Relaxed structures from a DFT study of Lu on Hf's site next to S on O's site in HfO2 (P21/c)

They can include metastable forms and reference structures, such as a clean host or a free molecule. Learned potentials proposed many of the starting structures, and made any amorphous part.

A periodic cell (Hf47LuO95S, charge +3), relaxed in HSE06:
144
Lattice="-4.2463 10.3485 -5.2284 4.2463 10.3485 5.2284 11.134 -5.1742 -5.2284" pbc="T T T"
Lu 7.653 7.755 -8.994
O 6.139 6.451 -7.859
O 6.64 3.914 -7.722
O 6.627 9.157 -7.718
S 8.989 6.051 -7.226
O 8.489 1.854 -6.96
O 3.349 6.926 -7.028
Hf -0.008 7.997 -6.755
Hf 5.044 8.029 -6.761
O 9.166 4.678 -6.453
Hf 7.31 0.228 -6.32
Hf 2.21 5.386 -6.334
Hf 2.226 10.588 -6.345
Hf 7.337 10.559 -6.306
Hf 6.875 5.342 -6.223
O 9.018 -0.837 -6.075
O 3.977 4.333 -6.038
O 9.048 9.356 -6.012
O 3.93 9.531 -6.043
O -1.213 9.562 -5.929
O 11.014 -3.887 -5.356
O 10.911 1.347 -5.356
O 5.777 11.69 -5.362
O 5.734 1.338 -5.335
O 0.643 6.506 -5.34
O 5.593 6.552 -5.257
O 10.925 6.562 -5.318
O 0.629 11.643 -5.323
O 10.899 11.69 -5.331
O 6.183 3.829 -5.058
O 1.186 8.988 -5.146
O 6.241 9.018 -5.119
O 8.067 6.118 -4.659
O 8.041 0.892 -4.431
O 2.901 5.974 -4.396
O 2.96 11.22 -4.437
O 8.097 11.216 -4.446
Hf 9.739 -0.155 -4.166
Hf 9.817 5.054 -4.102
Hf -0.257 10.049 -4.132
Hf 4.679 10.138 -4.14
Hf 9.799 10.129 -4.132
Hf 9.8 15.305 -4.141
Hf 4.582 4.927 -4.046
Hf 6.876 2.377 -3.679
Hf 12 2.377 -3.72
Hf 1.824 7.519 -3.707
Hf 6.885 7.565 -3.685
Hf 12.057 7.566 -3.672
Hf 1.841 12.731 -3.709
Hf 6.888 12.718 -3.728
Hf 12.054 12.737 -3.697
O 8.596 3.545 -3.516
O -1.505 8.51 -3.495
O -2.158 11.013 -3.545
O 8.606 -1.699 -3.438
O 3.452 3.416 -3.362
O 3.522 8.605 -3.438
O 8.599 8.646 -3.395
O 3.535 13.81 -3.417
O 8.614 13.791 -3.439
O -1.552 13.738 -3.301
O 10.431 1.299 -2.755
O 5.314 1.261 -2.711
O 0.212 6.426 -2.707
O 5.325 6.41 -2.696
O 10.453 6.433 -2.726
O 0.327 11.581 -2.726
O 5.324 11.598 -2.737
O 10.472 11.596 -2.723
O 5.301 16.799 -2.728
O 5.799 -1.239 -2.513
O 0.689 3.915 -2.52
O 5.769 3.9 -2.468
O 10.929 3.946 -2.523
O 0.754 9.073 -2.515
O 5.811 9.076 -2.499
O 10.917 9.084 -2.504
O 0.793 14.315 -2.48
O 5.839 14.277 -2.517
O 7.676 6.818 -1.879
O 7.653 1.744 -1.836
O 12.755 1.691 -1.83
O 2.533 6.867 -1.815
O 12.776 6.895 -1.804
O 7.619 12.035 -1.832
O 2.543 12.09 -1.781
O 2.51 17.3 -1.787
O 2.453 1.694 -1.7
Hf -0.817 7.883 -1.609
Hf -0.896 2.818 -1.544
Hf 4.206 2.761 -1.486
Hf 9.377 2.82 -1.55
Hf 4.247 7.948 -1.524
Hf 9.345 7.984 -1.521
Hf 9.294 13.09 -1.55
Hf 4.267 13.156 -1.525
Hf -0.647 13.281 -1.482
Hf 1.258 0.118 -1.198
Hf 1.349 5.372 -1.082
Hf 6.457 5.366 -1.079
Hf 11.604 5.388 -1.072
Hf 6.437 10.544 -1.076
Hf 1.38 10.577 -1.08
Hf 1.394 15.798 -1.055
O 8.18 4.29 -0.806
O 13.33 4.302 -0.795
O 8.143 9.441 -0.773
O 3.043 9.454 -0.813
O 3.094 14.684 -0.804
O 3.026 4.258 -0.746
O 4.881 6.478 -0.1
O 10.032 6.511 -0.114
O 4.875 11.661 -0.116
O 0.141 3.93 0.018
O 5.357 3.818 0.131
O 10.504 3.848 0.09
O 0.085 9.043 0.072
O 5.355 8.993 0.107
O 10.481 9.036 0.104
O 0.305 14.248 0.138
O 5.391 14.165 0.103
O 0.28 19.376 0.122
O 2.052 6.011 0.824
O 7.219 6.063 0.791
O 12.351 6.061 0.806
O 2.056 11.195 0.813
O 7.184 11.223 0.814
O 2.077 16.375 0.855
Hf 3.791 4.953 1.104
Hf 8.936 4.969 1.076
Hf 3.771 10.113 1.065
Hf 8.905 10.14 1.091
Hf 3.823 15.302 1.071
Hf 6.023 7.533 1.515
Hf 11.131 7.56 1.515
Hf 5.987 12.701 1.537
O 2.582 8.619 1.801
O 2.643 13.789 1.801
O 7.702 8.677 1.861
O 4.452 6.433 2.509
O 4.426 11.577 2.479
O 4.89 9.071 2.696
Hf 3.32 7.935 3.693

A periodic cell (Hf47LuO95S, charge +1), relaxed in HSE06:
144
Lattice="-4.2463 10.3485 -5.2284 4.2463 10.3485 5.2284 11.134 -5.1742 -5.2284" pbc="T T T"
Hf 7.729 7.597 -8.969
O 6.242 6.446 -7.983
O 6.581 3.794 -7.817
O 6.706 9.07 -7.708
O 8.518 1.689 -7.059
O 3.425 6.861 -7.055
O 8.606 6.842 -6.721
Hf -0.011 7.993 -6.744
Hf 5.112 7.97 -6.738
Lu 7.209 5.172 -6.376
Hf 7.326 0.194 -6.33
Hf 2.213 5.391 -6.323
Hf 2.199 10.569 -6.337
Hf 7.346 10.584 -6.32
O 9.104 9.551 -6.07
O 9.044 -0.893 -6.011
O 3.92 4.285 -6.017
O -1.214 9.466 -5.978
O 3.899 9.459 -6.026
O 9.108 4.241 -5.936
O 5.756 1.286 -5.36
O 0.647 6.508 -5.352
O 0.633 11.68 -5.354
O 5.746 11.706 -5.353
O 10.894 -3.831 -5.347
O 10.899 1.31 -5.347
O 10.912 11.691 -5.332
O 5.765 6.52 -5.231
O 6.169 3.773 -5.081
O 1.117 9.029 -5.113
O 6.195 9.083 -5.112
S 8.65 7.005 -5.043
O 8.093 0.908 -4.452
O 2.949 11.262 -4.47
O 8.082 11.267 -4.465
O 2.945 6.056 -4.428
O -2.203 11.234 -4.341
Hf 9.969 4.862 -4.169
Hf 4.617 10.178 -4.152
Hf 9.773 15.291 -4.154
Hf 9.777 -0.201 -4.139
Hf 4.64 4.954 -4.125
Hf -0.464 10.148 -4.121
Hf 9.766 10.136 -4.14
Hf 12.069 2.335 -3.694
Hf 6.893 2.366 -3.699
Hf 12.074 7.528 -3.72
Hf 1.766 7.556 -3.712
Hf 1.783 12.74 -3.722
Hf 6.863 12.723 -3.722
Hf 12.016 12.706 -3.708
Hf 6.685 7.69 -3.626
O 8.616 -1.695 -3.387
O 3.461 3.475 -3.382
O 8.573 3.595 -3.394
O 3.478 8.649 -3.398
O -1.669 8.664 -3.377
O 8.536 13.838 -3.405
O 3.475 13.861 -3.396
O 8.467 8.817 -3.266
O -1.642 13.765 -3.349
O 10.472 6.409 -2.788
O 0.222 11.638 -2.752
O 5.332 1.264 -2.736
O 10.455 1.253 -2.734
O 0.205 6.43 -2.739
O 5.262 6.442 -2.672
O 5.307 11.61 -2.733
O 10.443 11.558 -2.734
O 5.342 16.793 -2.739
O 5.806 -1.255 -2.504
O 0.677 3.916 -2.489
O 5.79 3.927 -2.493
O 10.96 3.89 -2.51
O 10.901 9.045 -2.506
O 0.67 9.099 -2.509
O 5.744 9.107 -2.465
O 0.72 14.292 -2.499
O 5.799 14.272 -2.502
O 7.712 6.721 -2.066
O 2.561 12.047 -1.86
O 2.521 1.695 -1.798
O 7.662 1.701 -1.846
O 12.776 1.721 -1.819
O 2.488 6.89 -1.799
O 12.779 6.872 -1.832
O 7.628 12.001 -1.847
O 2.55 17.21 -1.834
Hf 9.336 7.974 -1.551
Hf -0.903 2.799 -1.533
Hf 4.223 2.8 -1.52
Hf 9.348 2.823 -1.533
Hf -0.896 7.955 -1.538
Hf 4.19 7.95 -1.478
Hf 9.294 13.092 -1.539
Hf -0.752 13.21 -1.498
Hf 4.245 13.162 -1.527
Hf 1.329 0.211 -1.06
Hf 1.328 5.381 -1.093
Hf 6.458 5.384 -1.098
Hf 11.587 5.395 -1.097
Hf 1.419 10.553 -1.132
Hf 6.447 10.558 -1.053
Hf 1.361 15.766 -1.07
O 3.03 4.275 -0.766
O 8.137 4.258 -0.763
O 13.294 4.292 -0.797
O 3.087 9.466 -0.772
O 3.045 14.628 -0.779
O 8.103 9.363 -0.714
O -0.013 11.652 -0.178
O 4.878 6.485 -0.087
O 10.012 6.502 -0.147
O 4.902 11.676 -0.106
O 0.229 3.837 0.123
O 5.359 3.851 0.116
O 10.476 3.862 0.096
O 0.328 8.98 0.116
O 5.374 9.001 0.136
O 10.486 9.01 0.109
O 0.255 14.205 0.128
O 5.373 14.19 0.118
O 0.232 19.376 0.11
O 7.254 6.14 0.714
O 2.078 6.013 0.808
O 12.333 6.073 0.773
O 2.155 11.224 0.808
O 7.225 11.252 0.787
O 2.108 16.418 0.787
Hf 3.787 4.945 1.103
Hf 8.92 4.975 1.077
Hf 3.82 10.128 1.118
Hf 8.916 10.116 1.092
Hf 3.808 15.308 1.084
Hf 6.025 7.549 1.538
Hf 11.151 7.549 1.52
Hf 6.016 12.716 1.541
O 2.638 8.615 1.817
O 2.613 13.83 1.828
O 7.709 8.679 1.877
O 4.456 6.431 2.513
O 4.459 11.605 2.516
O 4.938 9.095 2.754
Hf 3.365 7.975 3.708

A periodic cell (Hf47LuO95S, charge -1), relaxed in HSE06:
144
Lattice="-4.2463 10.3485 -5.2284 4.2463 10.3485 5.2284 11.134 -5.1742 -5.2284" pbc="T T T"
Hf 7.607 7.749 -8.846
O 6.102 6.484 -7.904
O 6.661 3.908 -7.728
O 6.608 9.175 -7.697
O 8.501 1.743 -7.013
O 3.354 6.923 -7.007
Hf 5.119 2.819 -6.767
O 8.321 7.193 -6.767
Hf 0.003 7.959 -6.755
Hf 5.081 7.97 -6.713
Hf 7.377 5.43 -6.375
Hf 7.315 0.219 -6.329
Hf 2.213 5.376 -6.312
Hf 2.231 10.568 -6.33
Hf 7.335 10.598 -6.287
O 9.095 4.341 -6.094
O 9.107 9.592 -6.067
O 9.042 -0.848 -6.04
O 3.938 4.308 -6.034
O -1.034 9.481 -5.99
O 3.952 9.52 -6.032
O 10.904 11.635 -5.353
O 10.819 -3.74 -5.289
O 5.75 1.339 -5.347
O 10.884 1.349 -5.339
O 0.64 6.476 -5.331
O 5.753 6.508 -5.319
O 10.872 6.5 -5.348
O 0.652 11.649 -5.319
O 5.765 11.701 -5.332
O 6.259 3.851 -5.132
O 1.278 8.941 -5.127
O 6.245 9.027 -5.1
O 8.038 0.88 -4.428
O 2.972 6.015 -4.422
O 8.049 5.981 -4.399
O 2.952 11.214 -4.413
O 8.075 11.223 -4.403
Hf 9.794 4.962 -4.153
Hf 9.81 10.148 -4.153
Hf 9.739 -0.159 -4.146
Hf 4.707 4.956 -4.146
Hf -0.227 10.015 -4.12
Hf 4.68 10.139 -4.128
Hf 9.843 15.334 -4.148
S -2.456 10.807 -3.76
Hf 6.882 2.398 -3.708
Hf 12.013 2.389 -3.705
Hf 1.823 7.488 -3.685
Hf 6.912 7.535 -3.718
Hf 12.019 7.545 -3.704
Hf 1.781 12.724 -3.684
Hf 6.907 12.741 -3.691
Hf 12.062 12.708 -3.718
O -1.43 8.371 -3.503
O 8.634 8.614 -3.452
O 8.613 -1.708 -3.416
O 8.63 3.438 -3.443
O 3.515 3.46 -3.422
O 3.53 8.608 -3.418
O -1.674 13.782 -3.425
O 3.502 13.807 -3.415
O 8.612 13.83 -3.423
O 5.33 1.26 -2.727
O 10.432 1.287 -2.73
O 0.247 6.382 -2.701
O 5.336 6.427 -2.716
O 10.444 6.431 -2.737
O 0.253 11.579 -2.707
O 5.332 11.606 -2.725
O 10.466 11.607 -2.74
O 5.336 16.763 -2.736
O 5.81 -1.249 -2.515
O 0.677 3.905 -2.484
O 5.823 3.924 -2.506
O 10.921 3.935 -2.505
O 0.76 9.061 -2.488
O 5.826 9.098 -2.499
O 10.927 9.099 -2.51
O 0.657 14.25 -2.509
O 5.811 14.263 -2.495
O 7.639 1.73 -1.814
O 2.525 1.782 -1.785
O 12.722 1.757 -1.795
O 2.547 6.879 -1.792
O 7.639 6.898 -1.81
O 12.74 6.913 -1.807
O 2.537 12.067 -1.798
O 7.642 12.071 -1.81
O 2.504 17.237 -1.796
Hf -0.903 2.798 -1.526
Hf 4.226 2.793 -1.529
Hf 9.361 2.811 -1.535
Hf -0.888 7.954 -1.541
Hf 4.258 7.979 -1.521
Hf 9.36 7.973 -1.538
Hf 4.248 13.143 -1.517
Hf -0.947 13.15 -1.51
Lu 1.327 0.144 -1.105
Hf 1.337 5.387 -1.075
Hf 6.459 5.392 -1.083
Hf 11.593 5.392 -1.082
Hf 1.344 10.57 -1.072
Hf 6.467 10.566 -1.086
Hf 1.326 15.713 -1.093
O 3.063 4.318 -0.797
O 8.18 4.31 -0.813
O 13.314 4.338 -0.82
O 3.068 9.48 -0.807
O 8.19 9.481 -0.809
O 3.061 14.643 -0.807
O 4.888 6.5 -0.1
O 10.008 6.515 -0.119
O 4.9 11.671 -0.12
O 5.366 3.831 0.117
O 0.207 3.926 0.124
O 10.49 3.851 0.111
O 0.241 9.023 0.104
O 5.382 9.011 0.1
O 10.495 9.019 0.106
O 0.222 14.161 0.1
O 5.371 14.18 0.125
O 0.144 19.244 0.095
O 2.062 6.042 0.825
O 7.202 6.036 0.805
O 12.314 6.036 0.818
O 2.061 11.218 0.803
O 7.198 11.206 0.82
O 2.037 16.317 0.819
Hf 3.784 4.945 1.092
Hf 8.921 4.961 1.083
Hf 3.798 10.13 1.088
Hf 8.92 10.129 1.091
Hf 3.793 15.291 1.093
Hf 6.008 7.543 1.534
Hf 11.152 7.546 1.523
Hf 6.025 12.714 1.561
O 2.576 8.646 1.804
O 7.739 8.621 1.814
O 2.602 13.799 1.802
O 4.437 6.402 2.501
O 4.403 11.627 2.458
O 4.882 9.022 2.658
Hf 3.338 7.96 3.694

A periodic cell (Hf47LuO95S, charge +3), relaxed in DD-r2SCAN (22% exact exchange):
144
Lattice="-4.2408 10.328 -5.2028 4.2408 10.328 5.2028 11.0645 -5.164 -5.2028" pbc="T T T"
Lu 7.594 7.742 -8.956
O 6.082 6.443 -7.82
O 6.593 3.913 -7.689
O 6.582 9.144 -7.685
S 8.919 6.04 -7.197
O 3.299 6.938 -6.973
O 8.416 1.873 -6.909
Hf -0.024 7.981 -6.721
Hf 5.003 8.015 -6.726
O 9.116 4.677 -6.426
Hf 7.258 0.229 -6.289
Hf 2.183 5.377 -6.303
Hf 7.283 10.54 -6.277
Hf 2.199 10.568 -6.315
Hf 6.817 5.332 -6.192
O 8.974 -0.81 -6.064
O 3.961 4.355 -6.028
O 8.995 9.352 -5.997
O 3.912 9.539 -6.033
O -1.213 9.559 -5.913
O 10.935 -3.876 -5.324
O 5.686 1.34 -5.305
O 10.836 1.352 -5.325
O 0.621 6.501 -5.309
O 10.851 6.555 -5.291
O 0.61 11.628 -5.294
O 5.728 11.672 -5.33
O 10.825 11.672 -5.3
O 5.546 6.545 -5.226
O 1.173 8.974 -5.125
O 6.203 9.002 -5.098
O 6.141 3.819 -5.034
O 8.009 6.098 -4.628
O 7.977 0.873 -4.39
O 2.858 5.943 -4.353
O 2.919 11.179 -4.395
O 8.033 11.18 -4.407
Hf 9.686 -0.15 -4.144
Hf 9.76 5.049 -4.084
Hf -0.264 10.038 -4.115
Hf 4.648 10.126 -4.119
Hf 9.743 10.116 -4.111
Hf 9.742 15.284 -4.121
Hf 4.549 4.924 -4.022
Hf 6.833 2.378 -3.661
Hf 11.932 2.379 -3.702
Hf 1.804 7.512 -3.689
Hf 6.841 7.558 -3.667
Hf 11.987 7.558 -3.657
Hf 1.823 12.713 -3.692
Hf 6.845 12.701 -3.709
Hf 11.983 12.72 -3.677
O 8.555 3.527 -3.512
O -1.502 8.491 -3.486
O -2.162 10.99 -3.536
O 8.572 -1.712 -3.439
O 3.442 3.39 -3.365
O 3.513 8.57 -3.441
O 8.562 8.616 -3.393
O 8.578 13.748 -3.438
O 3.526 13.765 -3.417
O -1.54 13.699 -3.305
O 5.276 1.261 -2.693
O 10.368 1.298 -2.736
O 0.198 6.417 -2.69
O 5.287 6.399 -2.678
O 10.39 6.423 -2.708
O 0.316 11.56 -2.711
O 5.286 11.578 -2.717
O 10.408 11.577 -2.704
O 5.264 16.768 -2.709
O 5.772 -1.23 -2.505
O 0.686 3.915 -2.512
O 5.741 3.898 -2.459
O 10.876 3.943 -2.516
O 0.748 9.061 -2.506
O 5.782 9.065 -2.49
O 10.865 9.073 -2.497
O 0.788 14.293 -2.475
O 5.812 14.256 -2.509
O 7.622 6.826 -1.853
O 12.677 1.711 -1.803
O 7.599 1.764 -1.808
O 2.5 6.883 -1.787
O 12.695 6.907 -1.777
O 7.562 12.039 -1.801
O 2.51 12.095 -1.75
O 2.479 17.291 -1.759
O 2.424 1.716 -1.67
Hf -0.819 7.874 -1.596
Hf -0.893 2.813 -1.536
Hf 4.184 2.757 -1.477
Hf 9.329 2.816 -1.539
Hf 4.225 7.935 -1.515
Hf 9.299 7.969 -1.513
Hf 4.244 13.132 -1.516
Hf 9.249 13.065 -1.54
Hf -0.644 13.253 -1.481
Hf 1.251 0.122 -1.189
Hf 1.338 5.365 -1.08
Hf 6.422 5.356 -1.072
Hf 11.543 5.379 -1.069
Hf 6.402 10.525 -1.07
Hf 1.371 10.556 -1.075
Hf 1.384 15.768 -1.051
O 3.029 4.281 -0.766
O 8.153 4.306 -0.816
O 13.277 4.318 -0.811
O 8.116 9.447 -0.786
O 3.046 9.464 -0.828
O 3.093 14.682 -0.818
O 4.853 6.473 -0.094
O 9.977 6.504 -0.109
O 4.845 11.645 -0.109
O 0.149 3.924 0.013
O 5.339 3.814 0.126
O 10.461 3.842 0.086
O 0.097 9.03 0.067
O 5.337 8.978 0.104
O 10.438 9.019 0.098
O 5.373 14.14 0.097
O 0.31 14.221 0.13
O 0.287 19.34 0.118
O 2.031 5.983 0.837
O 7.173 6.035 0.808
O 12.278 6.032 0.821
O 2.033 11.155 0.829
O 7.137 11.183 0.831
O 2.058 16.331 0.869
Hf 3.778 4.952 1.098
Hf 8.899 4.967 1.072
Hf 3.76 10.102 1.062
Hf 8.869 10.127 1.086
Hf 3.81 15.281 1.067
Hf 5.998 7.526 1.509
Hf 11.081 7.553 1.508
Hf 5.962 12.684 1.529
O 2.592 8.585 1.773
O 7.686 8.644 1.835
O 2.653 13.745 1.773
O 4.433 6.422 2.503
O 4.407 11.559 2.474
O 4.882 9.061 2.679
Hf 3.319 7.922 3.677

A periodic cell (Hf47LuO95S, charge +1), relaxed in DD-r2SCAN (22% exact exchange):
144
Lattice="-4.2408 10.328 -5.2028 4.2408 10.328 5.2028 11.0645 -5.164 -5.2028" pbc="T T T"
Hf 7.668 7.579 -8.924
O 6.178 6.432 -7.941
O 6.534 3.788 -7.786
O 6.658 9.053 -7.676
O 8.443 1.706 -7.01
O 3.373 6.867 -7.006
O 8.534 6.839 -6.705
Hf -0.027 7.973 -6.713
Hf 5.068 7.95 -6.707
Lu 7.155 5.162 -6.353
Hf 7.272 0.192 -6.302
Hf 2.184 5.376 -6.295
Hf 2.17 10.544 -6.309
Hf 7.291 10.56 -6.293
O 9.052 9.541 -6.059
O 8.999 -0.871 -6.002
O 3.899 4.295 -6.008
O -1.21 9.466 -5.968
O 3.877 9.458 -6.016
O 9.059 4.254 -5.93
O 10.82 -3.823 -5.317
O 5.706 1.285 -5.332
O 10.824 1.311 -5.319
O 0.623 6.496 -5.322
O 0.61 11.658 -5.327
O 5.696 11.684 -5.325
O 10.836 11.668 -5.304
O 5.715 6.507 -5.207
O 6.131 3.763 -5.063
O 1.105 9.008 -5.096
O 6.156 9.064 -5.092
S 8.584 6.998 -5.033
O 8.03 0.889 -4.417
O 2.904 6.022 -4.391
O 2.908 11.217 -4.432
O 8.02 11.23 -4.436
O -2.216 11.193 -4.308
Hf 9.912 4.86 -4.159
Hf 9.722 -0.199 -4.121
Hf 4.608 4.946 -4.107
Hf -0.47 10.13 -4.105
Hf 9.708 10.119 -4.124
Hf 4.586 10.159 -4.132
Hf 9.716 15.263 -4.137
Hf 11.999 2.334 -3.681
Hf 6.848 2.364 -3.684
Hf 1.747 7.543 -3.697
Hf 12.005 7.517 -3.705
Hf 1.765 12.717 -3.708
Hf 6.819 12.7 -3.708
Hf 11.947 12.683 -3.694
Hf 6.64 7.676 -3.61
O 8.577 -1.71 -3.391
O 3.45 3.447 -3.386
O 8.53 3.58 -3.395
O -1.654 8.625 -3.384
O 3.467 8.609 -3.402
O -1.63 13.723 -3.353
O 3.463 13.815 -3.398
O 8.498 13.791 -3.409
O 8.419 8.797 -3.255
O 10.405 6.398 -2.776
O 10.39 1.25 -2.719
O 5.293 1.26 -2.721
O 0.191 6.414 -2.724
O 5.223 6.427 -2.657
O 10.378 11.534 -2.719
O 0.21 11.612 -2.739
O 5.268 11.585 -2.718
O 5.301 16.758 -2.723
O 5.778 -1.251 -2.499
O 0.674 3.909 -2.483
O 5.762 3.921 -2.488
O 10.906 3.886 -2.509
O 10.848 9.029 -2.503
O 0.668 9.083 -2.506
O 5.711 9.092 -2.456
O 5.772 14.245 -2.497
O 0.717 14.264 -2.495
O 7.664 6.713 -2.051
O 2.49 1.711 -1.774
O 7.608 1.715 -1.825
O 12.694 1.737 -1.798
O 2.454 6.898 -1.772
O 12.696 6.881 -1.807
O 2.529 12.044 -1.833
O 7.575 11.992 -1.826
O 2.518 17.195 -1.807
Hf -0.899 2.79 -1.526
Hf 4.2 2.791 -1.515
Hf 9.302 2.815 -1.529
Hf -0.893 7.936 -1.534
Hf 4.165 7.932 -1.47
Hf 9.29 7.957 -1.546
Hf 4.224 13.132 -1.521
Hf 9.249 13.063 -1.534
Hf -0.747 13.179 -1.499
Hf 1.318 0.207 -1.058
Hf 1.317 5.366 -1.09
Hf 6.422 5.368 -1.094
Hf 11.527 5.382 -1.097
Hf 1.409 10.528 -1.132
Hf 6.411 10.533 -1.05
Hf 1.349 15.73 -1.067
O 3.029 4.289 -0.784
O 8.107 4.263 -0.774
O 13.243 4.304 -0.816
O 3.09 9.473 -0.792
O 3.043 14.618 -0.795
O 8.068 9.354 -0.72
O -0.013 11.629 -0.179
O 4.849 6.474 -0.084
O 9.958 6.49 -0.145
O 4.871 11.655 -0.102
O 0.236 3.826 0.116
O 5.34 3.841 0.109
O 10.434 3.852 0.087
O 0.333 8.961 0.105
O 5.355 8.98 0.131
O 10.442 8.991 0.1
O 0.26 14.173 0.119
O 5.355 14.159 0.11
O 0.238 19.334 0.102
O 7.211 6.112 0.723
O 2.054 5.979 0.82
O 12.261 6.041 0.782
O 2.13 11.175 0.824
O 7.179 11.211 0.799
O 2.085 16.361 0.8
Hf 3.774 4.939 1.095
Hf 8.883 4.968 1.069
Hf 3.807 10.11 1.111
Hf 8.878 10.098 1.086
Hf 3.796 15.28 1.077
Hf 5.999 7.537 1.53
Hf 11.1 7.537 1.508
Hf 5.99 12.694 1.531
O 2.649 8.573 1.783
O 2.624 13.779 1.798
O 7.689 8.643 1.853
O 4.437 6.414 2.503
O 4.439 11.579 2.507
O 4.928 9.078 2.734
Hf 3.36 7.954 3.687

A periodic cell (Hf47LuO95S, charge -1), relaxed in DD-r2SCAN (22% exact exchange):
144
Lattice="-4.2408 10.328 -5.2028 4.2408 10.328 5.2028 11.0645 -5.164 -5.2028" pbc="T T T"
Hf 7.544 7.732 -8.808
O 6.045 6.465 -7.863
O 6.607 3.897 -7.694
O 6.558 9.156 -7.666
O 8.426 1.758 -6.964
O 3.303 6.926 -6.956
Hf 5.074 2.807 -6.734
O 8.249 7.187 -6.717
Hf -0.018 7.939 -6.721
Hf 5.037 7.95 -6.68
Hf 7.26 0.214 -6.3
Hf 2.181 5.36 -6.282
Hf 7.319 5.412 -6.343
Hf 2.2 10.542 -6.302
Hf 7.279 10.57 -6.259
O 9.042 4.343 -6.074
O 9.056 9.587 -6.057
O 8.993 -0.828 -6.03
O 3.913 4.318 -6.024
O -1.036 9.48 -5.978
O 3.928 9.52 -6.023
O 10.746 -3.734 -5.26
O 5.699 1.337 -5.317
O 10.808 1.345 -5.308
O 0.615 6.464 -5.3
O 5.703 6.495 -5.29
O 10.797 6.487 -5.317
O 0.629 11.629 -5.291
O 10.829 11.614 -5.322
O 5.714 11.677 -5.301
O 6.219 3.841 -5.113
O 1.259 8.92 -5.109
O 6.204 9.006 -5.082
O 7.97 0.855 -4.389
O 7.984 5.948 -4.362
O 2.929 5.98 -4.383
O 2.908 11.167 -4.373
O 8.007 11.176 -4.366
Hf 9.681 -0.158 -4.126
Hf 4.672 4.947 -4.125
Hf 9.734 4.952 -4.132
Hf -0.236 10 -4.103
Hf 4.645 10.12 -4.108
Hf 9.751 10.129 -4.134
Hf 9.781 15.303 -4.128
Hf 6.836 2.395 -3.692
Hf 11.941 2.385 -3.688
Hf 1.8 7.474 -3.669
Hf 6.866 7.522 -3.703
Hf 11.947 7.531 -3.687
S -2.459 10.779 -3.733
Hf 1.76 12.701 -3.667
Hf 6.859 12.716 -3.675
Hf 11.99 12.686 -3.701
O -1.424 8.342 -3.501
O 8.596 8.575 -3.453
O 8.574 -1.726 -3.418
O 3.501 3.43 -3.425
O 8.59 3.409 -3.442
O 3.516 8.568 -3.421
O -1.667 13.735 -3.423
O 3.489 13.757 -3.417
O 8.57 13.78 -3.426
O 5.29 1.254 -2.71
O 10.366 1.28 -2.711
O 0.23 6.367 -2.683
O 5.295 6.411 -2.699
O 10.378 6.414 -2.718
O 0.239 11.556 -2.689
O 5.29 11.579 -2.707
O 10.4 11.58 -2.723
O 5.295 16.727 -2.718
O 5.78 -1.246 -2.509
O 0.672 3.899 -2.479
O 5.792 3.916 -2.498
O 10.866 3.927 -2.499
O 0.754 9.045 -2.482
O 5.796 9.079 -2.494
O 10.871 9.081 -2.504
O 0.651 14.223 -2.502
O 5.78 14.236 -2.489
O 7.581 1.746 -1.787
O 2.492 1.796 -1.76
O 12.639 1.773 -1.768
O 2.513 6.884 -1.766
O 7.582 6.902 -1.785
O 12.657 6.918 -1.781
O 2.504 12.063 -1.77
O 7.583 12.064 -1.785
O 2.472 17.222 -1.769
Hf -0.902 2.788 -1.52
Hf 4.202 2.783 -1.521
Hf 9.312 2.801 -1.526
Hf -0.886 7.934 -1.534
Hf 4.234 7.958 -1.515
Hf 9.311 7.953 -1.531
Hf -0.948 13.116 -1.503
Hf 4.223 13.113 -1.509
Lu 1.314 0.142 -1.103
Hf 1.325 5.371 -1.071
Hf 6.422 5.376 -1.079
Hf 11.531 5.377 -1.078
Hf 1.333 10.545 -1.068
Hf 6.43 10.54 -1.082
Hf 1.314 15.677 -1.089
O 3.059 4.328 -0.811
O 8.151 4.321 -0.827
O 13.261 4.348 -0.837
O 3.065 9.481 -0.823
O 8.161 9.48 -0.823
O 3.057 14.635 -0.822
O 4.856 6.488 -0.096
O 9.952 6.502 -0.113
O 4.869 11.648 -0.114
O 5.345 3.82 0.112
O 10.444 3.84 0.104
O 0.211 3.913 0.116
O 0.246 9 0.098
O 5.362 8.989 0.093
O 10.449 8.997 0.099
O 0.226 14.129 0.093
O 5.35 14.148 0.119
O 0.148 19.204 0.09
O 2.039 6.008 0.838
O 7.154 6.002 0.818
O 12.243 6.002 0.829
O 2.039 11.173 0.817
O 7.15 11.162 0.833
O 2.015 16.265 0.833
Hf 3.768 4.937 1.087
Hf 8.882 4.953 1.077
Hf 3.783 10.111 1.083
Hf 8.88 10.111 1.085
Hf 3.777 15.264 1.088
Hf 5.982 7.53 1.525
Hf 11.099 7.533 1.514
Hf 5.998 12.69 1.551
O 2.583 8.604 1.775
O 7.72 8.583 1.788
O 2.608 13.75 1.774
O 4.416 6.387 2.493
O 4.382 11.6 2.452
O 4.871 9.006 2.641
Hf 3.333 7.94 3.676
